Simulation summary

1. Ba6Bi2AsN [P21/c]: r2SCAN+rVV10 shifted to the HSE06 gap long-wavelength refractive index 2.95, ε∞ 8.68, n(589 nm) 3.89, long-wavelength birefringence 0.082, refractive-index anisotropy at 589 nm 0.196, direct-transition absorption onset at α = 1 × 10⁴ cm⁻¹ 1.42 eV